We ran LAK on r²SCAN geometries on an In atom (bonded to 5 O; to 6 O without the defect; 2.45 Å from the defect) at an O vacancy (charge 0; the missing O was bonded to 3 In and 1 Zn; nearest metals In at 2.0 Å, In at 2.1 Å, In at 2.5 Å, Zn at 2.8 Å and In at 3.0 Å) in amorphous In-Zn oxide (In:Zn = 2:1) (remark: such values missed their lab check, which had only other elements; a learned potential made the glass; it may ionize in a larger cell) and found that its nuclear quadrupole interaction constant C_Q(¹¹⁵In) is 164 MHz.

We ran r2SCAN on an In atom (bonded to 5 O; to 6 O without the defect; 2.51 Å from the defect) at an O vacancy (charge +2; the missing O was bonded to 2 In and 1 Ga; nearest metals In at 1.7 Å, Ga at 2.1 Å, In at 2.5 Å, Ga at 2.8 Å and Zn at 3.0 Å) in amorphous In-Ga-Zn oxide (In:Ga:Zn = 2:3:1) (remark: such values missed their lab check, which had only other elements; a learned potential made the glass; includes a lasting rearrangement of the glass) and found that its nuclear quadrupole interaction constant C_Q(¹¹⁵In) is 326 MHz and its EFG asymmetry parameter η is 0.62.

We ran LAK on r²SCAN geometries on an In atom (bonded to 5 O at 2.03 to 2.25 Å) in amorphous InZnO_x (In/Zn = 5/1) (defect-free quenched configuration #3) (remark: such values missed their lab check, which had only other elements; a learned potential made the glass) and found that its nuclear quadrupole interaction constant C_Q(¹¹⁵In) is 286 MHz.

When an In atom (bonded to 6 O; to 5 O without the defect; 2.55 Å from the defect) at interstitial H (charge +1; as a hydroxyl; nearest metals Ga at 2.2 Å, In at 2.6 Å, In at 3.0 Å, Ga at 3.1 Å and In at 3.2 Å) in amorphous InGaO_x (In/Ga = 3/1) is calculated with r2SCAN (remark: such values missed their lab check, which had only other elements; a learned potential made the glass), the nuclear quadrupole interaction constant C_Q(¹¹⁵In) is 156 MHz and the EFG asymmetry parameter η is 0.52.